Calculated properties

Crystal	System	Theory	Remark	NQCC C_Q for ¹⁷O [MHz]	Asymmetry parameter of the nuclear quadrupole interaction
amorphous Ga-Zn oxide (Ga:Zn = 1:5)	O atom (bonded to 1 Ga and 3 Zn at 1.95 to 2.02 Å), defect-free, quenched sample 3	r²SCAN	such values missed their lab check; a learned potential made the glass	-1.43	0.53